Task: estimate the PBEsol result for silver solute at the Σ3[1-10](112) symmetrical tilt grain boundary in body-centered cubic molybdenum (one impurity atom per 0.73 nm²) (remark: only its sign in r2SCAN was checked against measurements).
Answer: change in Griffith work of interfacial separation per solute atom (Rice-Wang, negative if embrittling), solute at the energetically preferred site on either fracture surface -1.72 eV

Q: What does PBEsol give for Ti at the Σ13 (31-40)[0001] symmetric tilt grain boundary in hcp Ru (one solute atom per 0.83 nm²) (remark: only its sign in r2SCAN was checked against measurements)?
A: The change in Griffith work of interfacial separation per solute atom (Rice-Wang, negative if embrittling), solute at the energetically preferred site on either fracture surface is -0.18 eV.

Q: What does r2SCAN give for Ta solute atom at the Σ3 (111) symmetric tilt grain boundary about [1-10] in fcc Cu (one impurity atom per 0.66 nm²) (remark: only its sign was checked against measurements)?
A: The change in Griffith work of interfacial separation per solute atom (Rice-Wang, negative if embrittling), solute at the energetically preferred site on either fracture surface is -0.02 eV and the Δ(2γ_int), solute at its most stable site on either fracture surface is 0.00 J/m2.

Q: What does r2SCAN give for O-doped Σ5 (001) twist grain boundary in fcc Rh (one impurity atom per 0.72 nm²) (remark: only its sign was checked against measurements)?
A: The Rice-Wang strengthening energy per solute atom (positive = strengthening, negative = embrittling), solute left at its as-cleaved site is -1.82 eV and the ΔW_sep per unit area, no solute redistribution after cleavage is -0.40 J/m2.